{"formula": "BaSi–AlN(0001) interface", "xc": "r²SCAN", "interface energy [J/m²]": 1.74}
{"formula": "Rh₂Si–Ga₂AsP(001) interface", "xc": "r²SCAN", "interface energy [J/m²]": 0.97}
{"formula": "YCu2 on AlN(10-10)", "xc": "r²SCAN", "interface energy [J/m²]": 1.15}
{"formula": "Ca₅Si₃–Si(001) interface, with Sn segregation", "xc": "r²SCAN", "interface energy [J/m²]": 0.17}
{"formula": "Sc–GaAs(001) interface", "xc": "r²SCAN", "interface energy [J/m²]": -3.27}
{"formula": "PtGe2 on c-BN(110)", "xc": "r²SCAN", "interface energy [J/m²]": 3.83}
{"formula": "YSe–AlN(000-1) interface", "xc": "r²SCAN", "interface energy [J/m²]": 1.44}
{"formula": "WSi2 on Si(111), with segregated Sr", "xc": "r²SCAN", "interface energy [J/m²]": 1.53}
{"formula": "Mo₂B–AlN(0001) interface", "xc": "r²SCAN", "interface energy [J/m²]": 3.01}
{"formula": "VRh₃–AlN(10-10) interface", "xc": "r²SCAN", "interface energy [J/m²]": 2.33}
{"formula": "YIr on 3C-SiC(001)", "xc": "r²SCAN", "interface energy [J/m²]": 1.51}
{"formula": "WN–AlN(000-1) interface", "xc": "r²SCAN", "interface energy [J/m²]": -0.02}
{"formula": "Ru–ZnS(110) interface", "xc": "r²SCAN", "interface energy [J/m²]": 1.86}
{"formula": "WSi₂–Si(111) interface, with Ga segregation", "xc": "r²SCAN", "interface energy [J/m²]": 1.61}
{"formula": "TiNi–GaN(000-1) interface", "xc": "r²SCAN", "interface energy [J/m²]": -0.40}
{"formula": "TiGa₃–AlSb(001) interface", "xc": "r²SCAN", "interface energy [J/m²]": 1.13}
{"formula": "Ho–AlAs(001) interface", "xc": "r²SCAN", "interface energy [J/m²]": -2.11}
{"formula": "PtSn–GaN(000-1) interface", "xc": "r²SCAN", "interface energy [J/m²]": 1.82}
{"formula": "PdGa–InGaAs₂(001) interface", "xc": "r²SCAN", "interface energy [J/m²]": 1.06}
{"formula": "CuAl₂–AlGaN₂(10-10) interface", "xc": "r²SCAN", "interface energy [J/m²]": 0.60}
{"formula": "CoSi–ZnTe(110) interface", "xc": "r²SCAN", "interface energy [J/m²]": 1.96}
{"formula": "TiRe–4H-SiC(000-1) interface", "xc": "r²SCAN", "interface energy [J/m²]": 2.10}
{"formula": "Sm on GaAs(110)", "xc": "r²SCAN", "interface energy [J/m²]": -3.02}
{"formula": "TaMoN–Si(110) interface", "xc": "r²SCAN", "interface energy [J/m²]": 0.33}